First-principles data

crystal	space group	system	functional	remark	result
rhombohedral Pd2CuSn4(10-11) slab	R-3m	7.4 Å film	HSE	doubtful: it includes the strain energy of another functional's geometry	surface energy per unit area 0.7 J/m^2
orthorhombic Nb5Ge	Cmmm	-	SevenNet-l3i5 (machine-learned potential)	doubtful: it relaxed to a cell whose proportions differ from the given one's by over 8%; without LO-TO splitting	ω_max(Γ) 208 cm⁻¹
Mn2CoGe	F-43m	Mg substituting for Ge, 1 in 8	SevenNet-0 (machine-learned potential)	-	substitution energy 1.5 eV
rhombohedral Zr3O(10-10) slab	R-3c	6.5 Å film	GGA-PBEsol	-	work function Φ 3.1 eV